DD-PBE0 on r²SCAN geometries gives interstitial Ir in amorphous SiO2 (charge -1, Fermi level at mid-gap, mean over cells' lowest sites) (remark: not checked against measurements; a learned potential made the glass) a solution energy (against a free Ir atom) of 0.78 eV.
r²SCAN+rVV10//rev-vdW-DF2 gives C2H4 adsorbed on Si-terminated tetragonal WSi2(112) (remark: the same calculation in rev-vdW-DF2 missed its lab check) an adsorption energy (negative if bound) of -1.61 eV and a formation energy (against CH4(g) and H2(g)) of 1.00 eV.